Computed values

1. cubic TlI (thallium(I) iodide) [F-43m]: r²SCAN+rVV10 density 4.65 g/cm3, energy above the convex hull of competing phases 229 meV per atom, energy of cohesion 2.40 eV atom⁻¹ [measured: TlI (Cmcm): density = 7.1 g/cm³ (298 K), cohesive energy = 425 kJ/mol (heats of formation)]
2. rhombohedral CaO3Tl4 [R3m]: r²SCAN+rVV10 E_f -1.33 eV atom⁻¹
3. tetragonal CuGaI2 [I4/mcm]: HSE06 hybrid DFT computed E_g^dir 1.11 eV
4. triclinic MnO3V [P-1]: r²SCAN+U density 4.81 g/cm3
5. ThAsTe [I4/mmm]: r²SCAN+rVV10 cell volume per atom 27.2 Å³ per atom
6. KLaPdO3 [C2/m]: HSE06 hybrid DFT computed E_g^dir 2.56 eV
7. CeTl [Cmcm]: r2SCAN meta-GGA density 9.63 g/cm3, energy above the convex hull of competing phases 51 meV per atom, energy of cohesion 3.41 eV atom⁻¹, total DOS at the Fermi energy 0.73 per eV per atom
8. trigonal LiGaO2 (lithium gallium oxide) [P3_221]: r2SCAN meta-GGA E_f -2.11 eV atom⁻¹